crystal & space group & experimental value & method & result \\
\hline
Ba23Sr6CuO30 & P1 & - & DFT-r2SCAN & density 5.75 g/cm³; energy above competing phases 42 meV/atom; cohesive energy 5.15 eV/atom \\
arsenic(III) telluride & P21/c & density = 6.1 g/cm³; As2Te3 (C2/m): cohesive energy = 2.64 eV per atom (heats of formation) & r2SCAN+rVV10 & density 5.73 g/cm³; energy above competing phases 23 meV/atom; cohesive energy 2.71 eV/atom \\
Si2O3Cl2 & I-42d & - & r2SCAN+rVV10 & density 2.03 g/cm³; energy above competing phases 33 meV/atom; cohesive energy 5.44 eV/atom \\
MgNi8In3N2 & P2/m & - & revTPSS & density 8.49 g/cm³; states at Fermi level 0.38 per eV per atom \\